Calculated properties

- gaseous OsO2Cl⁺, singlet, cation of: chlorodioxoosmium: r²SCAN-D4//ωB97X-D3(BJ) electronic energy of the triplet relative to the singlet 0.42 eV
- decomposition of adsorbed CHC(CH)N to adsorbed CHCCH and adsorbed N on silicon-terminated CoSi$_2$(111) with 16.1 preadsorbed silicon atoms per square nanometer, slab cell with a surface area of 1.12 nm²: harmonic transition-state theory on rev-vdW-DF2 (remark: this method missed its lab check on clean surfaces' barriers; the surface itself rearranges; the products may have a lower form, or attract) log10 of the backward rate constant in s⁻¹ (300 °C, per site at unit coverages) 2.1
- the gas-phase dissociation n-C3F7I → CF2ICF2 + CF3, parent molecule: heptafluoro-1-iodopropane: B2GP-PLYP-D3(BJ)//ωB97X-D3(BJ) (remark: not checked against measurements) bond dissociation energy at 0 K 3.71 eV
- c-C(CH$_2$CH$_3$)CH$_2$CH$_2$CHCHCH/Mo(321): rev-vdW-DF2 zero-point energy change on adsorption -0.08 eV, net Bader charge on the adsorbate -0.87 e, work function change on adsorption (one adsorbate per 1.11 nm²) -0.73 eV, highest harmonic wavenumber of the adsorbate 3095 cm-1
- clean Ru(0001), surface Ru atom (bonded to 9 Ru, and to Cl of the adsorbate; level with the adsorbate-free surface's top heavy atom; one of 8 alike) beside reacted MoOCl4 (split into ClMoO (on Ru) and 3 × Cl (on Ru)), coverage 0.99 × 10¹⁴ cm⁻²: RPBE ΔSCF on r²SCAN+rVV10 geometries (remark: its lab check passed, but had no case like this; other products may be lower) core-level Ru 3d5/2 binding energy (from the Fermi level, calibrated to one measured line) 279.70 eV, core-level Ru 3d5/2 binding-energy shift (relative to the substrate's own line) -0.29 eV
- one Ir atom on a free-standing octahedral (1T) PtSe$_2$ monolayer missing one Se atom from its upper face, transition state for permeation through the layer: r²SCAN+rVV10 (remark: the spin state depends on the k-mesh) Hirshfeld moment of Ir 1.29 μB, net spin moment 3 μB
- a 2-atom Pt cluster on monolayer WSe2, unreacted with the surface: GGA-PBEsol (remark: the same calculation in r2SCAN+rVV10 missed its lab check; the flat form isn't level) energy of the heaped or upright form less the flat-lying form 0.33 eV
- a single Ru adatom on Cu(100) with Au in a quarter of its top layer: r²SCAN+rVV10 (remark: this method missed its lab check on metal adatoms; the adatom is metastable, as it's lower once it enters or rearranges the surface; the added element's arrangement is assumed) adsorption energy from the free atom (negative if bound) -3.669 eV
- Si$_{0.5}$Ge$_{0.5}$(100) with each Si–Ge dimer capped by OH at Si and H at Ge, alternating sides along the row, etch step (*Ge)(*GeH)(*Si)Si(OH) + HF(g) + HF(g) → (*GeH)(*Si)SiF(OH) + *GeH + HF(g) (HF breaking the Si-Ge back bond, with a second HF as the proton's relay), Si site with initial bond lengths Si–O 1.66 Å, Si–Si 2.36 Å, Si–Ge 2.39 and 2.47 Å, cleavage of the 2.39 Å bond, 1.22 nm² surface cell: r²SCAN+rVV10 (remark: one random arrangement of the alloy) Si-F distance at the transition state (a bond that the reaction forms) 3.60 Å, F-H distance at the transition state (a bond that the reaction forms) 1.35 Å, Ge-H distance at the transition state (a bond that the reaction forms) 1.75 Å, F-H distance at the transition state (a bond that the reaction breaks, shorter of two) 1.00 Å, F-H distance at the transition state (a bond that the reaction breaks, longer of two) 1.49 Å, Si-Ge distance at the transition state (a bond that the reaction breaks) 2.72 Å
- gaseous Pd(CO)4, name: tetracarbonylpalladium: ωB97M-V without VV10//ωB97X-D3(BJ) (remark: not checked against measurements) mean static electronic polarizability 13.7 Å³
- clean m-HfO$_2$(-111), Si atom (bonded to 4 Cl, and to O of the surface) of intact adsorbed SiCl4, coverage 0.76 × 10¹⁴ cm⁻²: r²SCAN on r²SCAN+rVV10 geometries (remark: at best metastable, as a reacted form is lower) Bader charge of Si (ground state) 2.93 e, Bader charge of Si (with the core hole, counting its charge) 2.33 e, adsorbate's gain of Bader electrons with the core hole (which overstates the charge transfer) 0.30
- isolated neutral Ru–Cd atom pair, lowest-lying state found, unrestricted orbitals: scalar-relativistic r²SCAN net number of unpaired spins (0.8 Å apart) 2, net number of unpaired spins (0.9 Å apart) 2, net number of unpaired spins (1 Å apart) 2, net number of unpaired spins (1.1 Å apart) 2, net number of unpaired spins (1.3 Å apart) 0.00, net number of unpaired spins (1.4 Å apart) 0.00
- (2×1)-reconstructed Si(100) surface with each dimer atom capped by a single H, band of the Si-H stretch of SiH bonded to three Si (8 modes per cell), 1.2 nm² per periodic cell: r²SCAN+rVV10 harmonic wavenumber (intensity-weighted mean) 2161 cm-1, anharmonic wavenumber (Morse estimate) 2080 cm-1, harmonic wavenumber with D in place of H 1554 cm-1
- Ni(PF3)2 adsorbed on Ni/Si-terminated NiSi(010) (axes b < a < c): rev-vdW-DF2 net Bader charge on the adsorbate -0.36 e, work function change on adsorption (one adsorbate per 1.16 nm²) 0.28 eV, highest harmonic wavenumber of the adsorbate 841 cm-1
- perovskite-structured PbSnO$_3$, fully optimized at 0 GPa, space group R3c, pseudocubic axes chosen so that a ≤ b ≤ c: GGA-PBEsol (remark: not checked against measurements) mean polar displacement of Sn along a 0.087 Å, mean polar displacement of Sn along b 0.087 Å, mean polar displacement of Sn along c 0.087 Å
- single substitutional Ti impurity in the surface plane of Al(111): r²SCAN+rVV10 on rescaled rev-vdW-DF2 geometries (remark: the same calculation in rev-vdW-DF2 missed its lab check on pure metals) substitution energy (Ti taken from solid Ti, Al returned to solid Al) -0.75 eV, segregation energy (from the like site 4.7 Å deep, negative if this site is favored) 0.59 eV
- reaction Cu(P(CH3)3)(Cp)* → Cu(P(CH3)3)* + (Cp)* on Al-terminated θ-CuAl2(001): harmonic transition-state theory on optB88-vdW//rev-vdW-DF2 (remark: the same calculation in rev-vdW-DF2 missed its lab check on barriers; the saddle has no imaginary mode on a rigid slab) log10 of the forward rate constant in s⁻¹ (200 °C) 12.2, log10 of the forward rate constant in s⁻¹ (300 °C) 12.2, log10 of the forward rate constant in s⁻¹ (400 °C) 12.3, log10 of the backward rate constant in s⁻¹ (300 °C, per site at unit coverages) 5.0, log10 of the reaction probability per collision from the gas (300 °C) 0.0
- hydrogenated a-SiCN containing 39 atom % H (Si$_{36}$N$_{22}$C$_{28}$H$_{54}$ supercell), reaction Si-C + H2 → Si-H + H-C of one molecule with one Si-C bond, at a representative 1.89 Å Si–C bond, with the attacked Si coordinated by 1 N and 3 C, and the leaving C by 4 Si at 89°, 104° and 132° to that bond: transition-state theory on r²SCAN+rVV10 (remark: not checked against measurements; the glass is a bond-switching model; may be several orders of magnitude too high; no tunnelling or back reaction) log10 of the rate constant in s⁻¹ (once the molecule is beside the bond, 25 °C) -40.4, log10 of the rate per bond in s⁻¹ (in equilibrium with the gas at 1 bar, 25 °C) -48.6
- low-density amorphous structure of InGaZnO$_4$ at 4.75 grams per cubic centimetre, In atom (bonded to 5 O; to 6 O without the defect; 2.68 Å from the defect) at an O vacancy (charge +2; the missing O was bonded to 2 In, 1 Ga and 1 Zn; nearest metals Ga at 2.1 Å, In at 2.2 Å, In at 2.7 Å, Zn at 2.9 Å and Ga at 3.1 Å): r²SCAN (remark: not checked against measurements; a learned potential made the glass; includes a lasting rearrangement of the glass; without the cell's charged background, about 0.2 eV higher per unit of positive charge; with the core hole its sign may differ) initial-state In 1s binding-energy shift (relative to its element's mean in the defect-free film) 0.57 eV, initial-state In 1s binding-energy shift (relative to the same atom without the defect) 0.74 eV
- single N-for-O substitution in an amorphous oxide with cation composition In:Ga:Zn = 3:1:2, mean of the values at the individual sites: r²SCAN (remark: a learned potential made the glass; not checked against measurements, and a related check on crystals missed; a single hole may be bound too weakly) transition level below conduction band (+1/0) 0.52 eV, transition level below conduction band (0/-1) 0.28 eV, transition level above valence band (+1/0) 0.57 eV, transition level above valence band (0/-1) 0.81 eV
- threefold-coordinated N with a dangling bond (bonded to three Ga) near the Al$_2$O$_3$/GaN(0001) interface, 1.1 Å into the GaN from interface 2, the N face, (000-1), of GaN against Al2O3, total charge 0, reaction: N-H + H′2 → N-H′ + HH′: HISS (remark: one path at one site in one model; not checked against measurements) forward barrier 2.01 eV, reverse barrier 2.01 eV, reaction energy (final less initial state) 0.00 eV
- fluorinated (10-10) facet of wurtzite-phase ZnO carrying 11.9 F per square nanometre, ligand transfer F* + SiCl4 → Cl* + SiFCl3, which hands Cl to a top Zn atom (originally bonded to 4 F and 1 O), 1.34 nm² slab cell: transition-state theory on rev-vdW-DF2//r²SCAN+rVV10 (remark: r2SCAN+rVV10 missed its lab check on barriers; the surface is metastable, as it has a lower form) log10 of the rate of crossing the barrier in s⁻¹ (from the gas at 1 Torr, per free site, 150 °C) -2.6, log10 of the rate of crossing the barrier in s⁻¹ (from the gas at 1 Torr, per free site, 250 °C) -1.9, log10 of the rate of crossing the barrier in s⁻¹ (from the gas at 1 Torr, per free site, 350 °C) -1.4, log10 of the rate constant of crossing the barrier in s⁻¹ (from the adsorbed state, 150 °C) 4.5, log10 of the rate constant of crossing the barrier in s⁻¹ (from the adsorbed state, 250 °C) 5.9, log10 of the rate constant of crossing the barrier in s⁻¹ (from the adsorbed state, 350 °C) 6.8
- gaseous SiH3(tBu), name: (tert-butyl)silane: PBE0-D3(BJ)//ωB97X-D3(BJ) (remark: not checked against measurements) vertical ionization energy 9.75 eV, adiabatic ionization energy 8.79 eV
- GaAs (space group F-43m) doped with S to 1.4×10²¹ cm⁻³ (6.25% substitution of As), periodic dopants in charge state q = 0, undoped lattice parameters from r2SCAN, w/o SOC: r²SCAN (remark: not checked against measurements) energy of the conduction valley at L relative to the band edge (undoped host) 0.411 eV, change on doping in the energy of the conduction valley at L relative to the band edge 0.118 eV